Calculated properties

Within LDA, BaPtWO₆ (P312) is found to have a formation energy per atom of -2.15 eV per atom.
NiAu₂Zn (P4/mmm) was studied in PBEsol, where its formation energy per atom equals -0.15 eV per atom.